First-principles data

| Crystal | Case | Theory | Remark | Result |
|---|---|---|---|---|
| 2H-WSe2:V (P63/mmc, [V] = 6.7×10²⁰ cm⁻³, 4.17% of W sites) | bulk layered compound, periodic impurities in the neutral charge state, lattice vectors from r2SCAN+rVV10 before doping, SOC off | LAK on r2SCAN+rVV10 geometries | the same calculation in HSE06 missed its lab check; the sampled k-points may miss some valleys | conductivity effective mass of the undoped host with an equal hole concentration in jellium 0.830 mₑ; unscreened plasma energy of the pristine host with as many holes and a uniform compensating background charge 1.06 eV |
| diamond (Fd-3m) with As on 0.781% of the C sites (1.4×10²¹ cm⁻³) | periodic array of neutral dopants, at the undoped r2SCAN lattice, no spin-orbit coupling | r²SCAN | the same calculation in HSE06 missed its lab check | rigid-band electron optical effective mass of the undoped host at equal carrier density 0.410 mₑ; bare plasma frequency ωp of the pristine host under rigid-band n-type doping to the same carrier density 2.16 eV |
| AlP (F-43m) with 6.25% of the P atoms replaced by Te (1.5×10²¹ cm⁻³) | regularly spaced neutral dopants, constrained to the pristine r2SCAN cell, no SO coupling | HSE06 on r2SCAN geometries | this method missed its lab check | rigid-band electron optical effective mass of the undoped host at equal carrier density 0.444 mₑ; bare plasma frequency ωp of the pristine host under rigid-band n-type doping to the same carrier density 2.17 eV |
| InAlP2 in space group P-4m2 doped to 1.4×10²¹ cm⁻³ with S on the P sublattice (6.25% of sites) | ordered alloy, neutral dopants in a periodic supercell, undoped r2SCAN lattice parameters, without SOC | LAK on r2SCAN geometries | the same calculation in HSE06 missed its lab check | rigid-band electron optical effective mass of the undoped host at equal carrier density 0.489 mₑ; bare plasma frequency ωp of the pristine host under rigid-band n-type doping to the same carrier density 1.96 eV |